Calculated properties

| Formula | System | Functional | Remark | Result |
|---|---|---|---|---|
| hydroxylated (001) surface of anatase TiO2 with 4.7 terminal OH groups per nm² | C atom (in C2H8NOTi; bonded to 3 H and N; one of 2 alike) of the adsorbed product of the step (O)2Ti(NMe2)2* + H2O → (O)2Ti(NMe2)(OH)* + HNMe2 (earlier: Ti(NMe2)4 binds at O-H and loses NMe2 as HNMe2, then the grafted group loses NMe2 as HNMe2 to another O-H), adsorption density 0.78 nm⁻² | r²SCAN+rVV10 | the real surface's full reconstruction is left out; one NMe2 had taken a further hydrogen beforehand, which the equation doesn't show; the product may have lower forms | d_C-H 1.09 Å; d_C-N 1.48 Å; z coordinate relative to the highest non-hydrogen atom of the slab without adsorbate 2.6 Å |
| pristine β-Si3N4(0001) | C atom (in C3H7O; bonded to H, O and 2 C) of reacted AlMe2(OiPr) (split into Al (on N), 2 × CH3 (on Si) and C3H7O (on Si)), adsorption density 0.67 nm⁻² | r²SCAN+rVV10 | the surface is metastable, as it has a lower form; other products may be lower | d_C-H 1.10 Å; d_C-O 1.44 Å; shortest C–C bond 1.51 Å; longest C–C bond length 1.52 Å; z coordinate relative to the highest non-hydrogen atom of the slab without adsorbate 2.4 Å |
| α-cristobalite SiO2(101) with 4.9 Si-H per nm² | C atom (in C5H9O2; bonded to 3 H and C; one of 2 alike) of reacted acetylacetone (enol) (turned into C5H9O2 (with H from the slab, on Si)), coverage 0.61 per nm² | r²SCAN+rVV10 | other products may be lower | d_C-H 1.09 Å; carbon–carbon bond length 1.52 Å; z coordinate relative to the highest non-hydrogen atom of the slab without adsorbate 2.7 Å |
| Si0.5Ge0.5(100)(2×1) surface with one chlorine atom bonded to each end of every dimer | C atom (in C6H16NSi; bonded to 3 H and C; one of 4 alike) of reacted SiH3(NiPr2) (split into C6H16ClNSi (with Cl from the slab, with no bond to the surface) and H (on Ge)), adsorption density 0.82 nm⁻² | r²SCAN+rVV10 | one random arrangement of the alloy; other products may be lower | d_C-H 1.09 Å; carbon–carbon bond length 1.53 Å; z coordinate relative to the highest non-hydrogen atom of the slab without adsorbate 2.9 Å |
| (0001)-oriented α-Al2O3 with its surface hydroxylated to 15.3 bridging OH per nm² | C atom (bonded to H, O and 2 C; one of 3 alike) of intact adsorbed Al(OiPr)3, adsorption density 0.73 nm⁻² | r²SCAN+rVV10 | - | d_C-H 1.10 Å; d_C-O 1.42 Å; carbon–carbon bond length 1.52 Å; z coordinate relative to the highest non-hydrogen atom of the slab without adsorbate 3.5 Å |
| aminated m-HfO2(001) (3.8 μ-NH2 nm⁻², 3.8 μ-OH nm⁻²) | C atom (bonded to 3 H and O) of intact adsorbed MeOH, adsorption density 0.95 nm⁻² | r²SCAN+rVV10 | the surface is metastable, as it has a lower form | d_C-H 1.09 Å; d_C-O 1.43 Å; z coordinate relative to the highest non-hydrogen atom of the slab without adsorbate 2.0 Å |